Simulation summary

L12 NbRu$_3$ [Pm-3m], (3 1 1) surface plane, 4.6-Å-thick slab; hybrid DFT (HSE06); DOS within ~0.2 eV of E$_F$ 0.794 states/eV per atom
Sr$_3$Pt$_4$Al$_4$ [I-42m]; HISS; DOS within ~0.4 eV of E$_F$ 0.344 states/eV per atom
Co$_4$InS$_8$ [F-43m], (0 0 1) surface plane, 14.4-Å-thick slab; hybrid DFT (HSE06) (remark: doubtful: it includes the strain energy of another functional's geometry); surface energy 0.33 J m⁻²
La$_3$AuS$_6$ [P-1], (1 1 0) surface plane, 10.7-Å-thick slab; hybrid DFT (HSE06); average nearest-neighbor distance ⟨d$_{NN}$⟩ 2.576 Å; film thickness measured between the outermost atomic centers 9.704 Å; minimum atomic pair distance r$_{min}$ 2.352 Å
Zn3S2Te [Imm2]; DFT (LDA) (remark: doubtful: it includes the strain energy of another functional's geometry); formation energy per atom -0.67 eV per atom
LaY$_2$Ni$_4$Zn$_2$ [C2/m]; HSEsol; DOS within ~0.4 eV of E$_F$ 0.475 states/eV per atom
SrInN, (100) film, about 10 Å thick (on the ordered crystal's own axes); MS0; vacuum work function 2.95 eV
hexagonal WSi$_2$ [P6$_2$22], substitutional copper on the silicon site, on 1 of 18 sublattice sites; DFT (r2SCAN); a-axis length 4.623 Å; cell length c 6.504 Å; average bond length at the dopant site (10 nearest neighbors) 2.599 Å; per-atom volume change ΔV/V$_0$ 0.220 %
beta-WO$_3$ [Pbcn], substitutional iron on the tungsten site, on 1 of 8 sublattice sites; DFT-PBEsol; total magnetization of the cell 4 Bohr magnetons; maximum spin magnetic moment on a single atom 1.780 Bohr magnetons
ScBi$_3$S$_6$ [P2$_1$/m]; DFT (r2SCAN) (remark: doubtful: it includes the strain energy of another functional's geometry); formation energy per atom -0.78 eV per atom
CoCu8 [I4/mmm], (001) surface, 7.1 Å film; HSE12s; calculated E$_g$ 0.00 eV
SrMoF$_6$ [Fm-3m], (0 0 1) surface plane, 13.0-Å-thick slab; DFT (r2SCAN) (remark: doubtful: the run may have ended in a false, metastable or unconverged electronic or spin state); DOS within ~0.2 eV of E$_F$ 0.565 states/eV per atom